First-principles data

Task: estimate the GGA-PBE result for neutral S on the Li site (SLi) in spinel Ti2LiS4 (pure-element reservoirs, 28-atom supercell) (remark: doubtful: it includes the strain energy of another functional's geometry).
Answer: defect formation energy 3.82 eV

Q: What does r²SCAN give for a (100) slab of indium aluminum antimonide (InAl2Sb3) in Imm2 (film 4.4 angstroms in thickness)?
A: The ionization potential is 5.25 eV.

Q: What does PBE0@PBE give for the (110) surface of HfSiO4 in I41/amd (11.6 Å film)?
A: The electron affinity is 2.43 eV.

Task: estimate the LDA result for a neutral P vacancy defect (VP) (next to 3 Al and 1 Ga) in gallium aluminum phosphide (Ga2AlP3) in P3m1 (pure-element reservoirs, 24-atom supercell) (remark: doubtful: it includes the strain energy of another functional's geometry).
Answer: defect formation energy 4.19 eV

Task: estimate the GGA-PBE result for Mo12IrRhNi2 intermetallic in Fm-3.
Answer: density of states within about 0.4 eV of the Fermi level 1.150 states/eV per atom and energy of mixing from Mo6IrNi and Mo6RhNi in the Pm-3 structure -0.520 meV/atom

Task: estimate the GGA-PBEsol result for a (001) slab of TiAu2 intermetallic in I4/mmm (film 12.7 angstroms in thickness).
Answer: work function 5.23 eV

Experimentally, bulk SnPd (B31, Pnma) has a band gap of 0 eV (a metal, no gap).
Task: estimate the GGA-PBE result for the orthorhombic SnPd(100) surface (film 12.3 angstroms in thickness).
Answer: calculated band gap 0.00 eV

Q: What does GGA-PBE give for ordered Sn1.5Ge2Si0.5C in Cm?
A: The volume is 21.2 Å³ per atom.

Task: estimate the r²SCAN result for a (010)-oriented film of Fe3Co intermetallic (roughly 8 Å in thickness, corresponding to a {110} face of the cubic parent).
Answer: calculated band gap 0.00 eV

Experimentally, the (110) surface of InSb (F-43m) has an ionisation energy of 4.77 eV (single crystal, (110) face, 300 K, p-type, 5e14 cm-3, photoelectric emission).
Q: What does WC give for the indium antimonide(110) surface (film 13.8 angstroms in thickness)?
A: The ionization potential is 4.41 eV.

Q: What does r2SCAN+rVV10 give for LaAsI6 in R3?
A: The highest zone-centre vibration of the computed cell is 172.0 cm⁻¹ and the energy of mixing from LaI3 and AsI3 in the R-3 structure is 20.09 meV/atom.

Q: What does optB86b-vdW give for a (100) slab of rhodium nickel arsenide (RhNiAs) in P4/nmm (film 12.4 angstroms in thickness)?
A: The density of states within about 0.2 eV of the Fermi level is 0.445 states/eV per atom.